First-principles data

Compound & Symmetry & Case & Theory & Remark & Work function [eV] \\
\hline
FeSi-type AlPt (001) & - & thickness t = 9.7 Å & r2SCAN+rVV10 & - & 4.61 \\
FeGeNb (100) & No. 62 & thickness t = 12.5 Å & TM & - & 4.88 \\
CY$_2$ & - & slab cut parallel to the (11-20) plane, thickness ~7 Å, Sc replacing the outermost Y atoms & HSE06 & doubtful: this k-mesh is coarse for a metal & 2.91 \\
CoGeMg (100) & No. 129 & thickness t = 9.6 Å & PBEsol & - & 4.32 \\
WNi3Zn2 & P4/mmm & (101) surface, 5.1 Å film & PBEsol & - & 4.45 \\
MnNi$_2$Zn (100) & No. 139 & thickness t = 5.6 Å & HSE06 & doubtful & 4.31 \\
Au$_4$BiPd$_4$ & - & slab cut parallel to the (100) plane, approximately 9 Å thick, indexed in the ordered unit cell, with Cd on the outermost Au sites & r2SCAN & - & 4.44 \\
Mo$_5$Nb$_2$Ta (100) & No. 139 & thickness t = 11.2 Å & PBEsol & - & 4.58 \\
CrFrSe$_2$ (11-20) & No. 160 & thickness t = 5.8 Å & revTPSS & - & 3.04 \\
BaCa3Pd & I4mm & (100) surface, 11.4 Å film & r2SCAN & - & 2.58 \\
AlNNiSc (101) & No. 129 & thickness t = 9.4 Å & BEEF-vdW & - & 3.89 \\
GaLaRh (11-20) & No. 194 & thickness t = 8.7 Å & SOGGA & doubtful: the cells may differ in a second way, such as a distortion that only some of them made, so their differences needn't come from the stated change & 3.66 \\
Ga$_4$HfV$_2$ (101) & No. 139 & thickness t = 16.0 Å & HSE06 & - & 4.63 \\
CaNbB4 & P6/mmm & (11-20) surface, 6.2 Å film & PBEsol & - & 3.71 \\
Cr$_2$S$_4$Zr (001) & No. 12 & thickness t = 5.4 Å & LDA & - & 4.94 \\
Heusler HfPd$_2$Sn (110) & No. 225 & thickness t = 4.6 Å & HSE06 & - & 4.01 \\
PtRh$_2$ (100) & No. 62 & thickness t = 5.4 Å & HSE06 & - & 5.02 \\
As$_2$Mn$_3$O$_2$Sr$_2$ (100) & No. 139 & thickness t = 7.8 Å & r2SCAN & doubtful & 3.16 \\
CFe$_2$Ge$_2$LaY (010) & No. 8 & thickness t = 10.0 Å & r2SCAN & doubtful & 3.77 \\
WGeAs & C2/m & (010) surface, 4.9 Å film & r2SCAN & - & 4.73 \\
Nb$_2$PdS$_4$Se$_2$ & No. 12 & 2D sheet, 1-layer slab & r2SCAN+D3(BJ)-ATM & - & 5.44 \\
NbO$_4$Rh (001) & No. 13 & thickness t = 7.7 Å & vdW-DF-cx & - & 5.64 \\
Ge$_2$Sr (11-20) & No. 166 & thickness t = 4.1 Å & PBEsol & - & 3.28 \\
CuIr$_2$Sc$_3$ (110) & No. 123 & thickness t = 4.4 Å & HSE03+SOC & - & 3.59 \\
Co4AgAl5 & P4/mmm & (110) surface, 6.0 Å film & r2SCAN+rVV10 & - & 4.84 \\
RuV$_8$ (110) & No. 139 & thickness t = 12.6 Å & PBEsol & - & 4.86 \\
Al$_2$CrIr (110) & No. 225 & thickness t = 4.2 Å & BEEF-vdW & - & 4.82 \\
PdRh$_2$Ru (11-20) & No. 166 & thickness t = 6.7 Å & HSE06 & - & 4.51 \\
Nb5S4 & I4/m & (101) surface, 12.5 Å film & MS-B86bl & - & 3.47 \\
Bi$_2$OSc$_4$ (100) & No. 139 & thickness t = 8.6 Å & r2SCAN & - & 3.52 \\
Au$_2$Ga$_2$ScY & - & slab cut parallel to the (11-20) plane, slab thickness of about 9 Å & rev-vdW-DF2 & - & 4.52 \\
PdTa$_8$ (100) & No. 139 & thickness t = 19.3 Å & r2SCAN & - & 3.91 \\